Simulation summary

Ru(N2)⁺(g) → Ru(g) + N2⁺(g) was studied in ωB97M-V//ωB97X-D3(BJ) (remark: not checked against measurements; unsure, as CCSD(T) disagrees; an atom's spin-orbit lowering may be too small), where its dissociation energy at 0 K equals 9.73 eV.
Within optB88-vdW//r2SCAN+rVV10, TaCl5 adsorbed on a full inhibitor layer of (dimethylamino)trimethylsilane (bound by SiMe3(NMe2) + H* → SiC3H9* + C2H7N; 2.8 per nm²) on a-SiO2 with a surface OH coverage of 4.1 per nm² (slab cell with a surface area of 1.45 nm²) (remark: not checked against measurements; one patch of a glass that a learned potential made; the slab has a lower form) is found to have a molecular adsorption energy (negative if bound) of -0.73 eV.
Within r2SCAN, an O atom (neighbours Ga at 1.90 Å (which has 3 O), Zn at 1.96 Å (3 O), Zn at 2.02 Å (4 O), In at 2.31 Å (6 O); 2.3 Å from the defect) at an O vacancy holding one H (charge 0; as H on metal; the missing O was bonded to 2 In, 1 Ga and 1 Zn; nearest metals In at 1.9 Å, Zn at 2.0 Å, Ga at 2.6 Å, In at 2.6 Å and Zn at 3.0 Å) in In-Ga-Zn oxide (amorphous, 1:3:6 metal atomic ratio) (remark: not checked against measurements; a learned potential made the glass; this form is never the stable one in HSE06) is found to have an isotropic ¹⁷O hyperfine coupling of -56.7 MHz, a principal ¹⁷O hyperfine value (smallest in size) of -45.2 MHz, a principal ¹⁷O hyperfine value (middle in size) of -45.3 MHz and a principal ¹⁷O hyperfine value (largest in size) of -79.6 MHz.
Within ωB97X-D3(BJ), the transition state of the gas-phase oxidative addition IrCl(CO)3 + SiH4 → IrH(SiH3)Cl(CO)3 (singlet path) is found to have a magnitude of the imaginary frequency of 48 cm-1 and a total Hirshfeld charge on the first reactant's atoms of -0.03 e.
Within r2SCAN, Ge-doped 3C-SiC (F-43m) with 6.25% of the Si sites substituted (3.0×10²¹ cm⁻³) (periodically repeated neutral dopants, lattice constants fixed at the undoped r2SCAN values, no SOC) (remark: not checked against measurements) is found to have a band velocity relative to the undoped band's (corrected for the array's band folding, conduction band, at the level that one electron per dopant would reach) of 0.99, a spectral weight kept by the unfolded band (conduction band, at the level that one electron per dopant would reach) of 99 %, a share of the band on Ge (conduction band, at the level that one electron per dopant would reach) of 5.5 % and a share of the band on the replaced atom before doping (conduction band, at the level that one electron per dopant would reach) of 4.7 %.
The reaction [C4H9S]* + GaMe3 → Me* + [C4H9S]GaMe2 (GaMe3 = trimethylgallium) at a full inhibitor layer of butanethiol (bound by BuSH → C4H9S* + ½ H2; 5.9 per nm²), less one molecule per cell, on bare Mo(110) (1.54 nm² cell) was studied in optB88-vdW//r2SCAN+rVV10 (remark: not checked against measurements), where its reaction energy (from the separated reactants to the separated products) equals 1.32 eV.
the reaction Ru(acac)* → Ru* + acac* on Ru(10-15) (acac: acetylacetonate) was studied in harmonic transition-state theory on optB88-vdW//rev-vdW-DF2 (remark: the same calculation in rev-vdW-DF2 missed its lab check on barriers), where its log10 of the forward rate constant in s⁻¹ (200 °C) equals 7.0, its log10 of the forward rate constant in s⁻¹ (300 °C) equals 8.0, its log10 of the forward rate constant in s⁻¹ (400 °C) equals 8.6 and its log10 of the backward rate constant in s⁻¹ (300 °C, per site at unit coverages) equals 7.1.
the Ti impurity in the coherent twin boundary (Σ3 [1-10](111) symmetric tilt) of FCC Ir (Ir-site substitution, solute areal density 3.12 nm⁻²) was studied in PBEsol+SOC + Landauer transport (remark: the same calculation in r2SCAN missed its lab check on pure metals' clean boundaries; may not be converged), where its specific resistance added to the clean boundary's equals 0.231 fΩ m², its specific resistance equals 0.369 fΩ m², its mean electron reflection probability equals 40.0 % and its Landauer conductance per area equals 1.087 ×10¹⁵ S/m².